Simulation summary

compound & space group & theory & magnetic polarization J [T] & spin polarization P at the Fermi energy [%] \\
\hline
yttrium silver titanium oxide YAg$_3$Ti$_4$O$_{12}$ & Im$\bar{3}$, #204 & DFT (r2SCAN) & 0.11 & -100 \\